Calculated properties

[DFT (r2SCAN)] Lu2ZnO2I4 (space group No. 115): formation energy per atom = -2.15 eV atom⁻¹
[rev-vdW-DF2] LiHF2 (lithium hydrogen fluoride) (space group No. 166): formation energy per atom = -2.39 eV atom⁻¹; vs experiment: formation enthalpy -225.22 kcal/mol (298 K)
[hybrid DFT (HSE06)] KMoO3F (space group No. 187): formation energy per atom = -2.14 eV atom⁻¹
[r2SCAN+rVV10] KLaTe2 (potassium lanthanum telluride) (space group No. 164): formation energy per atom = -1.70 eV atom⁻¹
[r2SCAN+rVV10] Mg2AsI (space group No. 166): formation energy per atom = -0.88 eV atom⁻¹
[DFT (LDA)] Li-Zn-Ga compound LiZnGa2 (space group No. 123): formation energy per atom = -0.19 eV atom⁻¹
[HSE06+D3] InSeI (indium selenide iodide) (space group No. 160): formation energy per atom = -0.59 eV atom⁻¹
[r2SCAN+rVV10] Li3B2 (space group R-3m): formation energy per atom = -0.13 eV atom⁻¹
[r2SCAN+rVV10] scheelite cerium(IV) germanate: formation energy per atom = -2.80 eV atom⁻¹
[r2SCAN+rVV10] K3SbTe4 (space group No. 217): formation energy per atom = -0.81 eV atom⁻¹
[r2SCAN+rVV10] Cu2BeI4 (space group I-42m): formation energy per atom = -0.37 eV atom⁻¹
[DFT (r2SCAN)] BaAgAuSb2 (barium silver gold antimonide) (space group No. 129): formation energy per atom = -0.59 eV atom⁻¹